Calculated properties

Task: estimate the PBE0-D3(BJ) on r2SCAN+rVV10 geometries result for the reaction S-S + HCl → S-Cl + H-S of one molecule with one S-S bond in GeS$_{2}$ in non-crystalline form (representative 2.06 Å S–S bond, attacked S with 1 S + 1 Ge neighbours, leaving S with 1 S + 1 Ge at 100° to the bond) (remark: the same calculation in r2SCAN+rVV10 missed its lab check on reaction energies; a learned potential made the glass; the molecule splits at another bond first).
Answer: energy of reaction from the separated gas molecule and glass, negative when energetically favored 0.66 eV

Q: What does RPBE + transition-state theory with r2SCAN vibrations give for a single tungsten atom adsorbed on the Si-terminated (112) facet of C11b-structured WSi$_{2}$ (topmost atoms moved to the most favorable positions found, as-cut periodicity retained) (remark: the same calculation in r2SCAN missed its lab check on pure metals' adatoms; its lowest form is W on Si's site plus Si adatom; a lower path may exist; may depend on the cell's size; uses lower magnetic states in which it wasn't relaxed; this form of the face wouldn't be stable in equilibrium)?
A: The lg D$_{defect}$ (D in cm²/s, 300 °C, along [11$\bar{1}$]) is -13.2.

Task: estimate the r2SCAN with a full core hole result for a random O atom in low-density non-crystalline InGaZnO$_{4}$ (mass density 4.75 g/cm³) (free of defects) (remark: such values missed their lab check; a learned potential made the glass).
Answer: O K-edge NEXAFS centroid position (528 to 548 eV, broadened by 1 eV, energy axis calibrated on the experimental ZnO peak, mean of 64 absorbing sites) 538.52 eV, center of gravity of the O K-edge absorption spectrum between 528 and 548 eV (broadened by 1 eV, calibrated against the measured peak of ZnO, lowest of 64 sites) 538.02 eV, centroid energy E$_{c}$ of the O K-edge X-ray absorption spectrum (integration window 528–548 eV, 1 eV broadening, measured ZnO peak as energy calibrant, largest value for 64 sites) 539.13 eV, site-to-site variation (1σ) in the O K-edge XAS centroid energy across 64 sites 0.21 eV, centre of gravity of the oxygen K-edge absorption spectrum in the range 528–548 eV (broadened by 1 eV, calibrated to the experimental ZnO peak), mean for the 7 sites with 2 Ga and 1 Zn nearest neighbours 538.61 eV and centre of gravity of the oxygen K-edge absorption spectrum in the range 528–548 eV (broadened by 1 eV, calibrated to the experimental ZnO peak), mean for the 9 sites with 2 In and 1 Ga nearest neighbours 538.46 eV

Q: What does r2SCAN give for an O atom (bonded to 3 In and 1 Ga at 1.98 to 2.47 Å) in a-InGaZnO (In:Ga:Zn = 2:3:1) (quenched, defect-free, sample ID 3) (remark: such values missed their lab check; a learned potential made the glass)?
A: The ¹⁷O quadrupole coupling C_Q (eQV_zz/h) is 2.90 MHz and the asymmetry parameter of the nuclear quadrupole interaction is 0.50.

Task: estimate the HSE06 ΔSCF on r2SCAN+rVV10 geometries result for a surface Hf atom (bonded to 6 O, and to Cl of the adsorbate; 1.6 Å below the adsorbate-free surface's top heavy atom; one of 2 alike) beside intact adsorbed NbCl5 on HfO$_{2}$($\bar{1}$11) (monoclinic, hydroxylated, 2.3 terminal OH nm⁻² + 2.3 bridging OH nm⁻²) (adsorption density 0.76 nm⁻²) (remark: its lab check passed, but had no case like this; a bond of the surface opens; less sure for a transition metal in a compound).
Answer: Hf 4f7/2 binding energy shift relative to the substrate peak 0.22 eV

Q: What does rev-vdW-DF2 give for the reaction Mo((CH3)3CN)2(N(CH3)2)2* → Mo((CH3)3CN)(N(CH3)2)2* + (CH3)3CN* on Mo(321) precovered with 3.0 N(CH3)2 per nm² (simulation cell of 1.67 nm² in the surface plane) (remark: this method missed its lab check on clean surfaces' barriers; the program warned about an electronic state; an adsorbed state may be short-lived; the saddle has no imaginary mode on a rigid slab)?
A: The forward barrier E$_{a}$,fwd, referenced to the adsorbed reactant is 1.28 eV.

Task: estimate the PBEsol ΔSCF on r2SCAN+rVV10 geometries result for an O atom (in C3H11AlNO3; bonded to 2 O) of the adsorbed product of the step O-AlH2(NMe3)* + O3 → O-AlH(NMe3)(OOOH)* (earlier: AlH3(NMe3) binds at O-H and loses H as H2) on hydroxylated α-cristobalite SiO$_{2}$(101) (single silanols, 4.9 OH/nm²) (adsorption density 0.61 nm⁻²) (remark: not checked against measurements; the product may have lower forms; less sure, as electrons probably drifted into a level that the hole pulls down).
Answer: O 1s chemical shift relative to O with 2 O neighbors in gas-phase O$_{3}$ -5.57 eV

Task: estimate the r2SCAN result for a Ga atom (bonded to 4 O; 3.21 Å from the defect) at interstitial H (charge -1; as a hydroxyl; nearest metals Ga at 2.7 Å, Ga at 2.7 Å, In at 2.8 Å, In at 2.8 Å and Ga at 3.2 Å) in amorphous indium gallium oxide with an atomic In:Ga ratio of 3:1 (remark: such values missed their lab check; a learned potential made the glass; metals trap two of the electrons, and in HSE06 such forms are almost never as stable as charge +1; includes a lasting rearrangement of the glass; the sign means little, as η is near 1).
Answer: ⁷¹Ga quadrupolar coupling constant C_Q 13.9 MHz and asymmetry parameter of the nuclear quadrupole interaction 0.95

Task: estimate the r2SCAN result for the complex formed by a vacancy on the Al sublattice and H in an interstitial position in wurtzite AlN (charge -1, C1 but nearly Cs symmetry, atom: the defect's H, with 1 N as neighbours).
Answer: H···N distance to the nearest acceptor that the N–H bond points toward 2.49 Å, N···N separation in the N–H···N contact with the nearest acceptor that the bond faces 3.29 Å and θ(N-H...N) to the closest acceptor in front of the N-H bond 133 deg

Task: estimate the r2SCAN result for an O atom (bonded to 1 Ga and 3 Zn; 3.65 Å from the defect) at an O vacancy (charge 0; the missing O was bonded to 4 Zn; nearest metals Zn at 1.6 Å, Zn at 1.7 Å, Zn at 1.9 Å, Zn at 2.4 Å and Zn at 3.1 Å) in amorphous gallium zinc oxide with an atomic Ga:Zn ratio of 1:5 (remark: not checked against measurements; a learned potential made the glass; with the core hole its sign may differ).
Answer: O 1s binding energy shift in the initial-state approximation, relative to the O mean in the pristine film -0.10 eV and ΔE$_{B}$(O 1s, initial state) with respect to the same site in the defect-free cell -0.36 eV

Task: estimate the LAK on r2SCAN geometries result for an In atom (bonded to 5 O; 3.05 Å from the defect) at interstitial H (charge -1; as a hydroxyl; nearest metals Zn at 2.4 Å, In at 2.4 Å, Zn at 2.4 Å, In at 2.5 Å and Zn at 2.9 Å) in a-InGaZnO (In:Ga:Zn = 5:1:6) (remark: such values missed their lab check, which had only other elements; a learned potential made the glass; the structure isn't a minimum in HSE06; it may ionize in a larger cell; metals trap two of the electrons, and in HSE06 such forms are almost never as stable as charge +1).
Answer: ¹¹⁵In NMR quadrupolar coupling parameter C_Q 202 MHz

Task: estimate the rev-vdW-DF2 result for the Ir(100) slab with a single Nb-for-Ir substitution at 3.8 Å depth (remark: this method missed its lab check on pure metals; the real surface reconstructs, unlike this one).
Answer: ΔE$_{sub}$ (Nb from Nb(s), Ir to Ir(s)) -1.76 eV

Q: What does HSE06 give for CaCuSn (space group Imm2) (r2SCAN structure, axes a < c < b)?
A: The Sharvin conductance per unit area through the (111) plane is 0.340 ×10¹⁵ S/m².

Task: estimate the r2SCAN+rVV10 result for the Zn_4 cluster on a 1T-HfS$_{2}$ monolayer (most favorable adsorption geometry found, cluster unreacted with the surface) (remark: this method missed its lab check).
Answer: E$_{b}$ = [n E$_{adatom}$/slab − E$_{cluster}$/slab − (n − 1) E$_{slab}$]/n 0.59 eV, E_(N−1) + E$_{1}$ − E$_{N}$ (adsorbed clusters and isolated adatom) 0.73 eV, energy per atom above the bulk-metal reference 0.91 eV, average energy per atom needed to remove all atoms of the cluster from the surface to vacuum as free atoms 0.77 eV and energy to split into supported clusters of 2 and 2 atoms 1.51 eV

Task: estimate the RPBE//rev-vdW-DF2 result for the reaction Al(N(CH3)2)(iPr-amd)* → Al(iPr-amd)* + N(CH3)2* on Al/Cu-terminated η2-CuAl(001) (axes b < c < a) (iPr-amd: N,N'-diisopropylacetamidinate).
Answer: forward barrier E$_{a}$,fwd, referenced to the adsorbed reactant 0.85 eV

Task: estimate the r2SCAN result for an O atom (bonded to 1 Ga and 3 Zn; 3.55 Å from the defect) at interstitial H (charge -1; as a hydroxyl; nearest metals Zn at 2.5 Å, Ga at 2.5 Å, Zn at 2.6 Å, Ga at 2.7 Å and Zn at 2.8 Å) in amorphous gallium zinc oxide with an atomic Ga:Zn ratio of 1:2 (remark: not checked against measurements; a learned potential made the glass; it may ionize in a larger cell; metals trap two of the electrons, and in HSE06 such forms are almost never as stable as charge +1; without the cell's charged background, about 0.2 eV higher per unit of positive charge; with the core hole its sign may differ).
Answer: O 1s binding energy shift in the initial-state approximation, relative to the O mean in the pristine film -0.13 eV and ΔE$_{B}$(O 1s, initial state) with respect to the same site in the defect-free cell 0.01 eV

Task: estimate the r2SCAN+rVV10 result for a substrate-free Hf$_{0.5}$Zr$_{0.5}$O$_{2}$ film with a thickness of 8 cation layers, cut parallel to the (011) plane of the polar Pca21 crystal (c as polar axis, alternating Hf and Zr planes, at -3% biaxial strain, positive face terminated by 1 OH⁻ and negative face by 1 H⁺ per cell of 35 Å²) (remark: not checked against measurements; it may have no barrier to the lower form; only metastable).
Answer: cation layer 4–5 spacing change vs. bulk (layer 1 at the positive polar face) 3.1 %, cation layer 5–6 spacing change vs. bulk (layer 1 at the positive polar face) -0.7 % and cation layer 6–7 spacing change vs. bulk (layer 1 at the positive polar face) 14.5 %

Q: What does ωB97M-V/SMD//B3LYP-D4 give for the aqueous reaction Si(NHSiH$_{3}$)$_{2}$(OH)-NHSiH$_{3}$ + F⁻ + NH$_{4}$⁺ (Si–N cleavage, silicon nitride cluster model) (3 additional explicit water molecules, 1 M preassociated etchant, associative pathway) (remark: this method missed its lab check; the change with temperature is unreliable; ωB97M-V's Si-N barriers are far below those from measured etch rates)?
A: The Gibbs free energy barrier at 80 °C (largest rise from the reactants or any preceding minimum) is 56.2 kJ/mol and the log10 of the per-bond transition state theory rate in s⁻¹ at 80 °C with 1 M preformed etchant complex is 4.6.

Q: What does HSE06 give for the complex formed by a Si-on-Ge substitution and a vacancy on the O sublattice in argutite (GeO$_{2}$) (charge +1, spin 1/2, about C2v symmetry, nucleus: Ge with 5 O at 1.83 to 1.90 Å, with the most spin, mean of 2 alike) (remark: this charge is never the stable one; the isotropic part lacks core polarization)?
A: The isotropic ⁷³Ge hyperfine constant is -212 MHz and the b(⁷³Ge) (hyperfine tensor with A∥ = a + 2b) is -7.13 MHz.

Q: What does PBEsol on r2SCAN+rVV10 geometries give for a shorted capacitor of polar (Pca21) ZrO2 (001) between Mo(110) electrodes (8 cation planes thick, bcc Mo strained to fit the film, abrupt single-domain model, polarization counted from cubic fluorite, with 1/2 H added for each outermost cation at its top interface, polarized toward the top interface) (remark: not checked against measurements)?
A: The out-of-plane E-field in the film (negative if depolarizing) is -0.4 MV/cm.

Task: estimate the r2SCAN result for wurtzite ZnO with 8.33% of the anions replaced by S (unstressed, Zn$_{48}$O$_{44}$S$_{4}$ simulation cell, collective (uniform) polarization switching through a layered hexagonal intermediate structure) (remark: the same calculation in r2SCAN+rVV10 missed its lab check; real films switch at far lower fields).
Answer: intrinsic switching field from the maximum slope of the energy path, forward 23.2 MV/cm and intrinsic coercive field from the maximum slope of the switching path, backward 23.3 MV/cm

Q: What does r2SCAN give for Re at the bcc W Σ5 (210)[001] symmetric tilt GB (substitutional at the most compressed W site, one solute per 0.90 nm²) (remark: this method missed its lab check)?
A: The solute segregation energy, referenced to a substitutional site in bulk W (negative values favour segregation) is -0.44 eV.

Q: What does r2SCAN+rVV10//rev-vdW-DF2 give for the reaction Al(CH3)2Cl* → Al(CH3)2* + Cl* on Al-terminated γ-TiAl(110) precovered with 4.4 N(CH3)2 per nm² (1.37 nm² cell) (remark: the same calculation in rev-vdW-DF2 missed its lab check on clean surfaces' barriers; the saddle has no imaginary mode on a rigid slab; the layer rearranges into a higher form than its reference, and a lower one may exist; the slab's lower magnetic state isn't used)?
A: The forward barrier E$_{a}$,fwd, referenced to the adsorbed reactant is 0.76 eV and the saddle-point energy with respect to the gaseous reactant is 0.20 eV.

Task: estimate the HSE06 on r2SCAN+rVV10 geometries result for wurtzite-type Al$_{0.75}$Sc$_{0.25}$N with calcium substituted on 8.33% and hafnium on 8.33% of the cation sites (unstressed, one Al$_{28}$Sc$_{12}$Hf$_{4}$Ca$_{4}$N$_{48}$ SQS, uniform polarity inversion across the flat-layer hexagonal state).
Answer: calculated electronic band gap (at the transition state) 2.64 eV